Task: estimate the r2SCAN+rVV10 result for adsorption structure of Si₂Cl₆ on bare, non-hydroxylated m-ZrO₂(1̄11) (adsorbed as the whole molecule, 0.75 per square nanometre) (remark: at best metastable, as a reacted form is lower in r2SCAN+rVV10).
Answer: min. d(Cl–Zr), adsorbate Cl to surface Zr 2.70 Å, min. d(Si–O), adsorbate Si to surface O 1.68 Å, maximum adsorption-induced Si–Cl bond length change 0.179 Å and largest adsorption-induced change in Si-Si bond length 0.037 Å

Task: estimate the r2SCAN+rVV10 result for the reaction O-H* + MoO2Cl2 → O-MoO2Cl* + HCl on 4H-SiC(0001), with one OH on each top Si atom (0.98 nm² cell) (remark: on the hexagonally stacked one of this polytype's two terraces).
Answer: d_TS(H–Cl) of the bond formed in the reaction 1.65 Å, d_TS(Mo–O) of the bond formed in the reaction 1.94 Å, O–H separation at the saddle point for the bond that breaks 1.10 Å, Mo–Cl separation at the saddle point for the bond that breaks 2.59 Å, lower limit of the transition-state imaginary frequency 39 1/cm and zero-point energy of the transition state less that of the separated reactants -0.07 eV